PBEsol gives the (0001) surface of RhPt3Sb8 (R-3) (7.4 Å film) a vacuum work function of 4.52 eV.
HSE06 predicts that a (001) surface slab of MoCo2 (t_film ≈ 8 Å, surface ∥ parent {0001}_hex) (remark: doubtful) has a vacuum work function of 4.68 eV.
HISS+SOC gives a (100) surface slab of Ba2As (about 10 Å thick, with strontium in place of the outermost barium) a vacuum work function of 1.98 eV.
PBEsol predicts that the (11-20) surface of HfZr2MoC4 (R3m) (4.8 Å film) has a vacuum work function of 3.72 eV.